Within PBE0-D3(BJ) on r2SCAN+rVV10 geometries, the reaction Ge-O + HCl → Ge-Cl + H-O of one molecule with one Ge-O bond in a-GeO2 (for one representative 1.75 Å Ge–O bond, attacked Ge coordinated by 4 O, leaving O by 2 Ge, Ge–O–Ge angle 126°) (remark: a learned potential made the glass) is found to have a calculated gap of the cell at Γ (before the molecule comes) of 5.89 eV, a calculated gap of the cell at Γ (with the molecule beside it, before it reacts) of 5.13 eV and a calculated gap of the cell at Γ (in the product) of 5.55 eV.

a shorted capacitor of wurtzite Al0.67Sc0.33N (0001) between Mo(110) electrodes (8 cation planes thick, ordered alloy with zigzag chains of the rarer cation, bcc Mo strained to fit the film, abrupt single-domain model, with Ru in place of the metal of the electrode's first plane at its top interface, polarized toward the top interface) was studied in r2SCAN+rVV10 (remark: not checked against measurements; an electrode reconstructed), where its out-of-plane zero-field polarization of the structure in the film's middle (counted from the layered hexagonal structure) equals 108.5 μC/cm², its electric displacement field in the film's middle equals 109.2 μC/cm² and its out-of-plane strain in the film's middle (relative to the bulk at the same in-plane lattice) equals 0.4 %.

Within HSE06 on r2SCAN+rVV10 geometries, ZrO2 in the tetragonal P42/nmc structure with Ca replacing 6.25% of the cations, charge-balanced by vacancies on 3.12% of the O sites (film constrained in plane to the (111) net of the polar phase, biaxially strained by +2%, own lowest-energy orientation, alloy modeled by one Zr30Ca2O62 SQS) (remark: the same calculation in r2SCAN+rVV10 missed its lab check; the tetragonal cell is distorted, and is tetragonal only on average) is found to have an energy relative to the monoclinic film of -41.3 meV per formula unit.

Within ωB97M-V/SMD//B3LYP-D4, aqueous Si-C bond scission in Si(OSiH3)(OH)2-CH3 (low-k OSG cluster model) by 2 HF (1 M pre-complexed etchant, +3 explicit H2O, associative route) (remark: this method missed its lab check) is found to have a Gibbs energy barrier at 25 °C (largest rise from the reactants or any minimum reached first) of 170.9 kJ/mol and a log10 of the Eyring rate per bond in s⁻¹ (25 °C, 1 mol/L of preassociated etchant) of -17.2.

Within PBE0-D3(BJ) on r2SCAN+rVV10 geometries, the reaction As-As + HF → As-F + H-As of one molecule with one As-As bond in amorphous As2Se3 (at the bond with the lowest transition state found) (remark: barely checked against measurements; a learned potential made the glass; probably about 0.2 eV too low, to judge by coupled cluster on molecules) is found to have an activation barrier (from the molecule's lowest state beside the bond) of 1.36 eV.

P(ads) on the Al-terminated (100) face of NiAl (1.5 P atoms per nm², energetically preferred site) was studied in rev-vdW-DF2 (remark: this method missed its lab check on pure metals; the clean slab may be magnetic), where its adsorption energy (P taken from gaseous PH3 minus 3/2 H2, negative if exothermic) equals -1.98 eV.

Within r2SCAN+rVV10, polar orthorhombic (Pca21) Hf0.5Zr0.5O2 with Sr on 6.25% of the cation sites and Nb on 12.5% of the cation sites (stress-free, one quasi-random Hf13Zr13Nb4Sr2O64 cell) (remark: not checked against measurements) is found to have a mean optical permittivity of 5.02.

a shorted capacitor of tetragonal (P42/nmc) ZrO2 (100) between Pt(110) electrodes (8 cation planes thick, clamped to the polar phase's lattice, pseudocubic indices, fourfold axis in the plane along the polar phase's long axis, fcc Pt strained to fit the film, abrupt single-domain model, at the wider of its two interfaces) was studied in r2SCAN+rVV10 (remark: not checked against measurements; the electrode is strained by up to 5.3%; an electrode reconstructed), where its areal density of contacts from the film's O to the electrode's Pt equals 7.5 per nm², its shortest length of contacts from the film's O to the electrode's Pt equals 2.03 Å, its mean length of contacts from the film's O to the electrode's Pt equals 2.06 Å, its areal density of contacts from the film's Zr to the electrode's Pt equals 15.0 per nm², its shortest length of contacts from the film's Zr to the electrode's Pt equals 2.77 Å and its mean length of contacts from the film's Zr to the electrode's Pt equals 3.13 Å.